Computed values

Calculations on Si7Ge2Sn5 in R3m (at 1 GPa) with MACE-MPA-0 (machine-learned potential) yield an average volume per atom of 25.5 Å³/atom.